DFT results

crystal & system & theory & electron affinity [eV] & expt. \\
\hline
hexagonal La$_2$O$_3$ & (001) facet, 18.1 Å film & GGA-PBE & 1.47 & La2O3 (P-3m1): electron affinity 1.9 eV \\